According to rVV10, Sb substituting for Nb in Ta2NbMoSe8 (P-6m2) (1 in 4) has a density of states N(E) averaged over approximately EF ± 0.4 eV of 0.524 states/eV per atom.
At the GGA-PBEsol level, barium at the scandium position in AlB2-type scandium diboride (P6/mmm) (1 in 8) shows a density of states N(E) averaged over approximately EF ± 0.4 eV of 0.375 states/eV per atom.
At the PET-MAD-S 1.6 (machine-learned potential) level, Rb2NaLiTe2 (P-4m2) shows a compression modulus of 19 GPa.
At the r2SCAN+SOC level, PtRu2W (Cmcm) shows a density of states N(E) averaged over approximately EF ± 0.4 eV of 0.497 states/eV per atom.
According to r2SCAN meta-GGA, Hf substituting for Ru in CsCl-type RuSi (Pm-3m) (1 in 16) has a density of states N(E) averaged over approximately EF ± 0.4 eV of 0.328 states/eV per atom.
According to r2SCAN meta-GGA, CuLa3 (Pnma) has a density of states N(E) averaged over approximately EF ± 0.4 eV of 1.173 states/eV per atom.
At the HSE06 hybrid DFT level, barium at the potassium position in InKP (C2/m) (1 in 12) shows a calculated largest Eg near the Fermi energy of 0.895 eV and a calculated highest occupied to lowest unoccupied eigenvalue gap of 0.000 eV.
According to GGA-PBEsol, the (110) surface of Mo3WNb (I4mm) (6.7 Å film) has a surface energy σ of 3.21 J/m^2.
At the PET-OMat-S (machine-learned potential) level, gallium at the boron position (next to 1 C) in B6C (R-3m) (1 in 48) shows a substitution energy of 3.03 eV.
At the r2SCAN meta-GGA level, the (001) surface of ScCo4Sn2Ge4 (I-42m) (4.1 Å film) shows a work function φ of 4.97 eV.
At the rSCAN level, a neutral Ge interstitial in Si3CGe2 (P3m1) (24-atom cell, from the pure elements) (remark: doubtful: it includes the strain energy of another functional's geometry) shows a ΔEf of 1.07 eV.
At the r2SCAN+D4 level, Na2FrP (Pmmn) shows an electron band mass of 0.12 m_0.